Ag₆Au₅Sb (C2/m, monoclinic); r²SCAN; formation energy per atom: -0.01 eV per atom
Ba₄Se₃Cl (I4/mmm, tetragonal); r²SCAN+rVV10; formation energy per atom: -2.37 eV per atom
C₁₆H₂₄O₆ (P-1, triclinic); r²SCAN+rVV10; formation energy per atom: -0.37 eV per atom
ZrTaW (Imma, orthorhombic); r²SCAN; formation energy per atom: -0.06 eV per atom
La₈C₃NCl₄ (R-3m, rhombohedral); r²SCAN; formation energy per atom: -1.42 eV per atom
Y₄FeTe (Pnma, orthorhombic); r²SCAN; formation energy per atom: -0.47 eV per atom
Ga2OsO6 (P42/mnm); r²SCAN; formation energy per atom: -1.59 eV per atom
NbMnAs₂ (Pnma, orthorhombic); r²SCAN; formation energy per atom: -0.56 eV per atom
Sc₄SnSbN (Cmcm, orthorhombic); r²SCAN; formation energy per atom: -1.22 eV per atom
C₁₀H₂₀N₂NiS₄ (P2₁/c, monoclinic); r²SCAN+rVV10; formation energy per atom: -0.15 eV per atom
PbBi2O4 (C2/m); r²SCAN+rVV10; formation energy per atom: -1.27 eV per atom
MgHfCu₂ (Fm-3m, cubic); r²SCAN; formation energy per atom: -0.14 eV per atom
Ti₅Ge₄ (P4₁2₁2, tetragonal); r²SCAN; formation energy per atom: -0.73 eV per atom
Nb2FePd (P4/mmm); r²SCAN; formation energy per atom: -0.09 eV per atom
CsTe₃Se (P-1, triclinic); r²SCAN+rVV10; formation energy per atom: -0.47 eV per atom
Y₂ZnS (Cmcm, orthorhombic); r²SCAN; formation energy per atom: -1.34 eV per atom
Sr₂GaAl₃ (Pmm2, orthorhombic); r²SCAN; formation energy per atom: -0.36 eV per atom
La₂RuSn₄ (Amm2, orthorhombic); r²SCAN; formation energy per atom: -0.64 eV per atom
Ca₂Ag₂USe₆ (C2/m, monoclinic); r²SCAN+rVV10; formation energy per atom: -1.22 eV per atom
C₁₃H₈BBr₉N₆Pd (P-1, triclinic); r²SCAN+rVV10; formation energy per atom: 0.10 eV per atom
VCr₄Mn₅ (P4/mmm, tetragonal); r²SCAN; formation energy per atom: -0.04 eV per atom
La₆Pd₂Au (Immm, orthorhombic); r²SCAN; formation energy per atom: -0.56 eV per atom
AgGa₄Al (C2/c, monoclinic); r²SCAN; formation energy per atom: 0.11 eV per atom
Sc₃Pt₄Zn₄ (Immm, orthorhombic); r²SCAN; formation energy per atom: -0.86 eV per atom
Rb₂Zn₃GeP₄ (C222, orthorhombic); r²SCAN; formation energy per atom: -0.41 eV per atom
Y₂Au₂Si₃ (Cmcm, orthorhombic); r²SCAN; formation energy per atom: -0.73 eV per atom
V₄C₃ (R-3m, rhombohedral); r²SCAN; formation energy per atom: -0.58 eV per atom
NdIrSi3 (I4mm); r²SCAN; formation energy per atom: -0.86 eV per atom
Nd₅Ir₂ (C2/c, monoclinic); r²SCAN; formation energy per atom: -0.57 eV per atom
FeAl₂F₉ (P-3m1, trigonal); r²SCAN+U; formation energy per atom: -3.44 eV per atom
C15H10BrFO (P-1); r²SCAN+rVV10; formation energy per atom: -0.10 eV per atom
BaAg₂GeF₈ (P2/m, monoclinic); r²SCAN; formation energy per atom: -2.55 eV per atom